DFT results

Ruddlesden–Popper Li$_2$SrNb$_2$O$_7$ in I4/mmm, (001)-plane biaxial strain: +1.5%
functional: DFT-PBEsol
remark: doubtful: the differences between the cells may be largely numerical noise or rounding
m$_h$* (harmonic average over directions): 1.642 m_0

ordered Mg$_{0.25}$Cd$_{0.75}$Te in Amm2
functional: DFT-PBEsol
m$_h$* (harmonic average over directions): 0.187 m_0

ordered Hf$_{0.2}$Zr$_{0.8}$O$_2$ in I4/m, (001)-plane biaxial strain: +1.5%
functional: DFT (LDA)
m$_h$* (harmonic average over directions): 0.697 m_0

RbPbI2Br in Pmmm, at 1.5 GPa
functional: DFT-r2SCAN
m$_h$* (harmonic average over directions): 0.369 m_0

Ag$_3$Cu$_3$N$_2$ in P$\bar{4}$m2, under uniaxial strain of +1.5% in the [110] direction, other dimensions fixed
functional: DFT-PBE
m$_h$* (harmonic average over directions): 0.285 m_0
strain energy per atom: 1.296 meV per atom
σ (uniaxial, tension positive): 1.758 GPa

PbHf$_2$SiO$_8$ in P2
functional: DFT (LDA)
remark: doubtful
m$_h$* (harmonic average over directions): 1.814 m_0

B$_3$As$_3$N$_8$ in Pm
functional: DFT-PBE
remark: doubtful
m$_h$* (harmonic average over directions): 1.548 m_0

ordered InSe$_{0.5}$S$_{0.5}$ in P$\bar{6}$m2
functional: PBE+D3(BJ)
m$_h$* (harmonic average over directions): 0.177 m_0
G$_{Hill}$: 15.08 GPa
Hill-averaged Young's modulus: 38.46 GPa
elastic stiffness c11: 68.00 GPa
elastic stiffness c12: 22.95 GPa